Crystal	System	Method	Remark	net unpaired spin inside the atomic Voronoi polyhedron [electrons]
4H-silicon carbide	defect pair of Be incorporated on the Si sublattice and Mg incorporated on the Si sublattice, 4H polytype, charge 0, spin 1, on the hexagonal site of Si and the hexagonal site of Si, about C1 symmetry, nucleus: C with 4 Si at 1.88 to 1.90 Å, 2.91 Å from the atom with the most spin	r2SCAN on HSE06 geometries	may be spin-contaminated	0.090